Simulation summary

amorphous InGaZnO4, Zn atom (bonded to 4 O; 3.56 Å from the defect) at interstitial H (charge -1; as a hydroxyl; nearest metals Ga at 2.5 Å, Zn at 2.7 Å, In at 3.0 Å, In at 3.2 Å and Zn at 3.6 Å)
functional: LAK on r2SCAN geometries
remark: such values missed their lab check; a learned potential made the glass; metals trap two of the electrons, and in HSE06 such forms are almost never as stable as charge +1; includes a lasting rearrangement of the glass
QCC C_Q for Zn-67: 37.0 MHz